H_i in a-Sn-Zn-O (Sn:Zn = 1:1), charge +1, hydroxyl O bonded to Zn at 1.98, 1.99 and 2.03 Å, next O at 1.64 Å from H
functional: r²SCAN
remark: a learned potential made the glass; this method's wavenumbers just missed their lab check
harmonic O-H stretch wavenumber: 3031 cm-1
O-H bond length: 0.999 Å
Bader charge of H: 0.63 e

interstitial H in amorphous Ga-Sn oxide (Ga:Sn = 1:1), charge +1, as a hydroxyl whose O is bonded to Ga at 2.00 Å, Sn at 2.04 Å, with the next O 1.89 Å from H
functional: r²SCAN
remark: a learned potential made the glass; this method's wavenumbers just missed their lab check
harmonic O-H stretch wavenumber: 3535 cm-1
O-H bond length: 0.977 Å
Bader charge of H: 0.61 e

amorphous SnO2 containing an H_i defect, charge +1, hydroxyl O bonded to Sn at 2.18, 2.43 and 2.48 Å, next O at 1.95 Å from H
functional: r²SCAN
remark: a learned potential made the glass; this method's wavenumbers just missed their lab check
harmonic O-H stretch wavenumber: 3418 cm-1
O-H bond length: 0.983 Å
Bader charge of H: 0.62 e

interstitial H in amorphous In-Si oxide (In:Si = 14:1), charge -1, as a hydroxyl whose O is bonded to In at 2.16 Å, In at 2.29 Å, In at 2.38 Å, with the next O 1.64 Å from H
functional: r²SCAN
remark: a learned potential made the glass; this method's wavenumbers just missed their lab check
harmonic O-H stretch wavenumber: 3181 cm-1
O-H bond length: 0.990 Å
Bader charge of H: 0.60 e